Formula, Case, Method, Remark, +1/0 CTL referenced to the VBM of amorphous Al2O3 [eV]
missing O atom near the interface of amorphous Al2O3 with amorphous SiO2, "5.9 Å into the amorphous SiO2 from interface 2, at a site bonded to 2 Si", r²SCAN, one site in one model; one charge is only metastable; not converged with the cell's size; the same calculation in HSE06 missed its lab check, -0.04